Computed values

## ZrNb4TaGe4 [P4/m]
SevenNet-l3i5 (machine-learned potential) results
elastic constant C44: 78.06 GPa
highest zone-centre vibration of the computed cell: 258.4 cm⁻¹
energy of mixing from Zr5TaGe4 and Nb5TaGe4 in the P4/m structure: 17.58 meV/atom
Poisson's ratio (Hill average): 0.313
longitudinal speed of sound in a polycrystal: 5.242 km/s
transverse speed of sound in a polycrystal: 2.736 km/s

## Ir4Al2InSn3 [Pm]
hybrid DFT (HSE06) results
volume: 18.0 Å³ per atom

## PtCo3Ni [Cm]
DFT (r2SCAN) results
volume: 11.9 Å³ per atom

## Ni2Ru4Sc5Hf [#139]
DFT (r2SCAN) results
longitudinal speed of sound in a polycrystal: 5.514 km/s
transverse speed of sound in a polycrystal: 2.979 km/s
elastic Debye temperature: 391.6 K

## CaFeCoC2 [I-4m2], (100) surface, 8.5 Å film
DFT (r2SCAN) results
density of states within about 0.2 eV of the Fermi level: 0.420 states/eV per atom

## tetragonal strontium titanate, neutral native O interstitial, 40-atom cell
DFT-PBEsol results
largest shift of a host atom: 0.701 Å

## SiAsS [#2]
rev-vdW-DF2 results
hole mass (harmonic mean over directions): 0.856 m_e

## WTl2Br6(101) surface [#87], 17.6 Å film
DFT (r2SCAN) results
work function: 4.64 eV

## SrIn2O4 [P21/m]
GW (G0W0 from HSE06) results
calculated band gap: 4.10 eV
measured: SrIn2O4 (tunnel structure, Pnma): band gap 3.6 eV

## GaNiV4(100) surface [#65], 7.8 Å film
hybrid DFT (HSE06) results
calculated band gap: 0.00 eV

## TiSi6C7 [Imm2], B substituting for C (site 2 of 4), 7.14% B
hybrid DFT (HSE06) results
calculated widest gap near the Fermi level: 0.644 eV
calculated gap between filled and empty levels: 0.000 eV

## Mg2Zn5O7 [C2/m], Cd substituting for Zn (site 1 of 3), 1 in 15
r2SCAN+D3(BJ)-ATM results
substitution energy: 1.11 eV